[r²SCAN] MgFe2Pd9 (space group P4/mmm), neutral Pd-on-Mg antisite, 48-atom cell: N(E) within ~0.4 eV of E_F = 0.737 states/eV per atom, spin polarisation of the electronic states near the Fermi level = -32.10 %, total magnetic moment per cell = 36.61 μ_B, maximum spin magnetic moment on a single atom = 3.557 μ_B
[r²SCAN] monoclinic W-Cu compound WCu4 (space group Pm), V(Cu) (q = 0) defect (next to 8 Cu and 2 W), 30 atoms per supercell: N(E) within ~0.4 eV of E_F = 0.539 states/eV per atom
[HISS] trigonal Hf8C3N3S2 (space group P-3m1): N(E) within ~0.4 eV of E_F = 0.240 states/eV per atom
[HSE] tetragonal Y-Pt-Ni compound Y3Pt2Ni (space group P4/mmm), Cu(Ni) defect, 11.1% Cu doping (remark: doubtful: the k-mesh, or the interpolation on it, may be too coarse): N(E) within ~0.4 eV of E_F = 0.436 states/eV per atom
[HSEsol+SOC] monoclinic Pd2Te2SeS (space group P21), V(S) (q = 0) defect, 24 atoms per supercell: computed maximum bandgap in the neighbourhood of the Fermi energy = 0.478 eV, computed HOMO-LUMO energy gap ΔE_HL = 0.478 eV
[r²SCAN] orthorhombic lead titanium tin oxide Pb3Ti2SnO9 (space group Pmm2): computed maximum bandgap in the neighbourhood of the Fermi energy = 2.511 eV, computed HOMO-LUMO energy gap ΔE_HL = 2.511 eV
[HSE] rhombohedral K-Cu-Bi compound K5CuBi2 (space group R-3m): D_calc = 3.666 g/cm³, mean nearest-neighbour (NN) spacing = 3.244 angstrom, cell length a = 6.065 angstrom, unit-cell edge length c = 28.88 angstrom, mean nearest-neighbour (NN) distance of potassium for a coordination number of 8 = 3.783 angstrom
[r²SCAN] orthorhombic Sc-Ir-Ga compound ScIrGa2 (110) surface (space group Cmcm), film 11.5 angstroms in thickness: vacuum work function = 3.53 eV
[HSE] tetragonal Y-Ir-Co-Ga compound Y2Ir3CoGa4 (space group P-4m2), V(Ga) (q = 0) defect (site 3 of 3), 30-atom cell, μ_i = μ_i(pure element) (remark: doubtful: it includes the strain energy of another functional's geometry): energy of formation = 2.13 eV
[PET-OMat-S (machine-learned potential)] tetragonal LaAgOSe (space group P4/nmm), He(i) (q = 0) defect, 32-atom cell, μ_i = μ_i(pure element): energy of formation = 0.81 eV
[GGA-PBEsol] wolframite-type ZnMoO4 (001) surface, film 7.3 angstroms in thickness: specific surface energy = 0.96 J m⁻²
[r²SCAN] tetragonal strontium iridium germanide SrIr2Ge2 (space group I4/mmm), Ru(Ir) defect, 1/10 substitution: cell length a = 4.211 angstrom, unit-cell edge length c = 10.75 angstrom, average distance from the impurity site to the 4 nearest atoms = 2.428 angstrom, ΔV_atom/V_atom = 0.092 %
[optPBE-vdW] CuHgF5 (space group C2/m): maximum spin magnetic moment on a single atom = 0.813 μ_B
[GGA-PBEsol] MgZn3S2Se2 (space group P3m1), Al substituting for Zn (site 4 of 6), 1 in 18 (remark: doubtful): substitution energy E_sub = 0.79 eV
[GGA-PBEsol] tetragonal Y-Pt-Zn-Al compound YPtZnAl2 (100) surface (space group I4mm), film 6.1 angstroms in thickness: vacuum work function = 4.11 eV
[GGA-PBEsol] W2Ga2Al7, (010) film, about 12 Å thick (on the ordered crystal's own axes), with In for the outermost Ga: computed band gap = 0.00 eV
[GGA-PBEsol] Au3Al2 (space group Pnma): formation enthalpy = -0.37 eV per atom
[GGA-PBEsol] rhombohedral hafnium titanium vanadium nitride Hf4TiV2N7 (space group R3m), Zr(Hf) defect (site 4 of 4), 25% Zr doping (remark: not the ground state; doubtful): N(E) within ~0.4 eV of E_F = 0.488 states/eV per atom
[PET-OMat-S (machine-learned potential)] orthorhombic CdHg4STe4 (space group Imm2): softest optical mode frequency at q = 0 (negative if unstable) = 20.34 1/cm
[HSE] Mg5NiO6 (space group C2/m): computed maximum bandgap in the neighbourhood of the Fermi energy = 5.194 eV, computed HOMO-LUMO energy gap ΔE_HL = 5.194 eV, maximum spin magnetic moment on a single atom = 1.698 μ_B
[AM05] Y3ScAl4 (space group P4/mmm), (110) surface, 4.9 Å film: N(E) within ~0.2 eV of E_F = 0.751 states/eV per atom
[HSE] monoclinic scandium indium gallium nitride Sc2In3GaN6 (space group C2/m), V(In) (q = 0) defect (site 2 of 2), 36-atom cell, μ_i = μ_i(pure element) (remark: doubtful: it includes the strain energy of another functional's geometry): energy of formation = 5.02 eV
[r²SCAN+rVV10] tetragonal Sc-V-Al compound ScV4Al8 (space group I4/mmm), Vac(V) (q = 0) defect, 26 atoms per supercell: N(E) within ~0.4 eV of E_F = 0.688 states/eV per atom
[r²SCAN] TaFeCo4 (space group F-43m), Nb substituting for Ta, 1 in 4: substitution energy E_sub = 0.13 eV
[r²SCAN+rVV10] Cd5SSe4 (space group Cm): computed maximum bandgap in the neighbourhood of the Fermi energy = 1.034 eV, computed HOMO-LUMO energy gap ΔE_HL = 1.034 eV
[HSE] monoclinic Ca-Cu-In compound CaCu4In8 (space group C2/m), V(Cu) (q = 0) defect, 26 atoms per supercell: N(E) within ~0.4 eV of E_F = 0.292 states/eV per atom
[r²SCAN] InGa5PSb5 (space group P3m1), neutral In-on-Ga antisite (site 3 of 5), 36-atom cell: average outward relaxation of the first-neighbor shell around the defect = 0.136 angstrom, maximum atomic displacement in the host lattice = 0.142 angstrom
[LDA] Mg4Sn3Ge3O16 (space group P3m1), neutral Mg vacancy (site 2 of 4), 26-atom cell: total magnetic moment per cell = 2 μ_B, maximum spin magnetic moment on a single atom = 0.296 μ_B
[HSE] hexagonal ScSH (11-20) surface (space group P-6m2), film 8.7 angstroms in thickness: electron affinity χ = 3.30 eV
[HSE06+D3(BJ)] 4H(b)-TaSe2, Lu(Ta) defect (site 2 of 2), 1/12 substitution: N(E) within ~0.4 eV of E_F = 0.410 states/eV per atom
[GGA-PBEsol] Mg-Y-Sc compound Mg3YSc3, (0001)-oriented film, thickness t ≈ 13 Å (ordered-cell indices), In substitution at the outermost Mg sites: vacuum work function = 3.71 eV
[HISS+SOC] orthorhombic molybdenum carbide Mo2C (010) surface (space group Pnnm), film 13.0 angstroms in thickness: computed band gap = 0.00 eV; vs measured: bulk Mo2C (hexagonal, L'3 type, P63/mmc): band gap = 0 eV (a metal, no gap)